Simulation summary

formula	symmetry	case	method	remark	work function [eV]
WReS3Te	P21/m, monoclinic	2D sheet, number of layers: 1	LDA	doubtful	4.92
Ti2HfCN2	P-3m1, trigonal	(10-10) face, 10.7 Å thick layer	r²SCAN	-	4.09
BaSi2	P6/mmm, hexagonal	(11-20) face, 4.1 Å thick layer	PBE	-	3.29
TiSTe	-	chlorine dopant on a tellurium site (Cl_Te) in a sheet, 1 of 12 replaced	LDA	doubtful	5.31
SnSeTe	-	2D sheet	PBE	-	5.22
vulcanite (CuTe)	-	2D sheet, 2L	PBE+D3(BJ)	-	4.34
Pd2In3	P-3m1	(10-10) surface, 8.0 Å film	PBE	-	4.25
Sb	-	(0001) film, about 11 Å thick, with Bi for the outermost Sb	PBE+D3(BJ)	doubtful	3.94
C11b FeAl2	-	(100) face, 8.9 Å thick layer	LDA	doubtful	4.20
InZrCN	-	thin (110)-oriented layer, thickness ≈ 9 Å, indices referred to the ordered cell, Ga substituted for the outermost In	PBEsol	-	3.99
WMo2Si6	C222, orthorhombic	(001) face, 19.8 Å thick layer	PBE	-	4.18
TiIrSi2	Pmn21, orthorhombic	(100) face, 7.8 Å thick layer	r²SCAN	-	4.76
ordered Zr0.5Ti0.5Si	Pmc21, orthorhombic	(010) face, 10.2 Å thick layer	LDA	-	3.98
SbVTe4	-	sheet	PBE	-	4.94
Fe2Mn	I4/mmm, tetragonal	(001) face, 5.3 Å thick layer	r²SCAN	doubtful	4.86
MgPb	-	thin (100)-oriented layer, thickness ≈ 11 Å, indices referred to the ordered cell, Zn substituted for the outermost Mg	WC	-	3.78